{"compound": "amorphous HfO2 with 6.7 OH per 100 Å² of surface", "system": "reaction [C4H10O3Si]H* + Hf(NMe2)4 → [C4H10O3Si]Hf(NMe2)3* + HNMe2 (Hf(NMe2)4 = tetrakis(dimethylamido)hafnium) at a full inhibitor layer of butyltrihydroxysilane (bound by Si(nBu)(OH)3 + OH* → SiC4H11O3* + H2O; 4.2 per nm²), less one molecule per cell,, at a gas pressure of 10 Pa, in a 1.19 nm² simulation cell", "method": "transition-state theory on HSE06-D3(BJ)//r2SCAN+rVV10", "remark": "not checked against measurements; one patch of a glass that a learned potential made; the reference layer relaxed to a lower form; with estimated vibrations", "log10 of the net turnover frequency in s⁻¹ at 150 °C, neglecting competing reactions": 3.8, "log10 of the net turnover frequency in s⁻¹ at 250 °C, neglecting competing reactions": 2.3, "log10 of the net turnover frequency in s⁻¹ at 350 °C, neglecting competing reactions": 1.2}
{"compound": "O-covered TiN(111) (1 ML O in the sites the next N layer would occupy), 1/3 of the O carrying H", "system": "reaction O-H* + Zr(NMe2)4 → O-Zr(NMe2)3* + HNMe2 (with further changes of bonds; Zr(NMe2)4 = tetrakis(dimethylamido)zirconium), at a gas pressure of 10 Pa, in a 0.93 nm² simulation cell", "method": "transition-state theory on r2SCAN+rVV10", "remark": "this method missed its lab check on sticking probabilities; a lower, reacted state exists; an upper limit; no saddle was found; other bonds change too", "log10 of the net turnover frequency in s⁻¹ at 150 °C, neglecting competing reactions": 4.2, "log10 of the net turnover frequency in s⁻¹ at 250 °C, neglecting competing reactions": 4.1, "log10 of the net turnover frequency in s⁻¹ at 350 °C, neglecting competing reactions": 4.1, "log10 of the net turnover frequency in s⁻¹ at 450 °C, neglecting competing reactions": 4.1}